According to DFT (PBE), the (010) surface of InGaAlBSb4 (Cm) (6.4 Å film) has a surface energy γ of 0.3 J/m^2.

As measured, NaCl (Fm-3m) has a surface energy of 0.3 J/m² (single crystal). According to MACE-MPA-0 (machine-learned potential), the (110) surface of rock-salt NaCl (Fm-3m) (21.8 Å film) has a surface energy γ of 0.4 J/m^2.

According to MACE-MPA-0+D3(BJ) (machine-learned potential), the (010) surface of orthorhombic CaCl2 (Pnnm) (19.2 Å film) has a surface energy γ of 0.4 J/m^2.

According to DFT (PBE), the (10-10) surface plane of cinnabar-type HgTe (13.7 Å thick) has a surface energy γ of 0.1 J/m^2.

According to PET-OMat-S (machine-learned potential), the (110) surface of RuIr (P4/mmm) (9.5 Å film) has a surface energy γ of 3.1 J/m^2.

According to PBEsol+D3(BJ), the (100) surface plane of Ga2AlP3 (I-4m2) (3.9 Å thick) (remark: doubtful: it includes the strain energy of another functional's geometry) has a surface energy γ of 1.0 J/m^2.

At the DFT (PBEsol) level, the (001) surface plane of CoNiGeSi (P21) (4.5 Å thick) shows a surface energy γ of 1.2 J/m^2.

At the DFT-LDA level, the (100) surface plane of SrScSi4 (I-4m2) (4.2 Å thick) (remark: doubtful: it includes the strain energy of another functional's geometry) shows a surface energy γ of 1.0 J/m^2.

At the DFT (PBE) level, the (11-20) surface plane of ScAlO3 (R3c) (5.0 Å thick) (remark: doubtful: it includes the strain energy of another functional's geometry) shows a surface energy γ of 1.3 J/m^2.

At the PET-OMat-S (machine-learned potential) level, the (11-20) surface plane of TaNbCN (R3m) (7.9 Å thick) shows a surface energy γ of 2.5 J/m^2.

According to DFT (PBE), the (11-20) surface of LaY (P-6m2) (5.3 Å film) (remark: doubtful: it includes the strain energy of another functional's geometry) has a surface energy γ of 0.8 J/m^2.

According to PET-OMAD-S (machine-learned potential), the (10-10) surface plane of AgNiSn2 (P-3m1) (7.2 Å thick) has a surface energy γ of 0.9 J/m^2.

At the DFT (PBEsol) level, the (11-20) surface plane of delta-WN (P-6m2) (7.1 Å thick) shows a surface energy γ of 2.1 J/m^2.

According to revPBE, the (110) surface of B2 NiAl (Pm-3m) (6.1 Å film) (remark: doubtful: it includes the strain energy of another functional's geometry) has a surface energy γ of 1.5 J/m^2.

According to r2SCAN meta-GGA, the (110) surface plane of Zr2CN (P4/mmm) (13.8 Å thick) has a surface energy γ of 1.6 J/m^2.

According to DFT (PBEsol), the (001) surface plane of Na3AsS4 (P-421c) (14.4 Å thick) (remark: doubtful: it includes the strain energy of another functional's geometry) has a surface energy γ of 0.3 J/m^2.